compound & case & functional & remark & d$_{min}$(O_ads-Ti_surf) [angstrom] \\
\hline
enol-form 1,1,1,5,5,5-hexafluoroacetylacetone on bare Ti(0001) & coverage 0.84 per nm², intact & rev-vdW-DF2 & the program warned about an electronic state; at best metastable, as a reacted form is lower in r2SCAN+rVV10 & 2.06 \\